Simulation summary

H_i near the SiO2/Si-strained Si0.75Ge0.25(110) interface, 0.1 Å deep in Si0.75Ge0.25 from interface 2, bonded to 2 Si in the +1 charge state and to 1 Si in the -1 state by HISS (remark: one site in one model; a metastable level in HSE06; the same calculation in HSE06 missed its lab check) => transition level above valence band of Si0.75Ge0.25 (0/-1) 0.47 eV
Si dangling orbital (•Si≡Ge2O) in the near-interface region of HfO2/SiO2 on (001)-oriented Si0.75Ge0.25 strained to the Si lattice, 0.4 Å into Si0.75Ge0.25 from interface 4, the lower-side (001) Si0.75Ge0.25–SiO2 interface by TASK (remark: one site in one model; the same calculation in HSE06 failed its lab check on Si and SiC) => transition level above valence band of Si0.75Ge0.25 (0/-1) 0.47 eV